At the PBEsol+DMFT level, 1T-TiTe2 in P-3m1 (uniaxially strained by +1% along [1-100]) shows a maximum long-time d-shell magnetic moment in the paramagnetic phase of 0.114 Bohr magnetons, a maximum instantaneous local moment of a d shell of 1.543 Bohr magnetons and a QP mass enhancement of 1.154.